First-principles data

[r²SCAN+rVV10] OH-terminated α-cristobalite SiO2(101) bearing 4.9 single Si–OH groups per square nanometer, C atom (in a molecule with no bond to the surface; bonded to 2 H and 2 C; one of 4 alike) of intact adsorbed HexSH, 0.61 nm⁻² coverage: r(C-H) = 1.10 Å, C-C bond distance = 1.52 Å, vertical position with respect to the top non-H surface atom prior to adsorption = 2.4 Å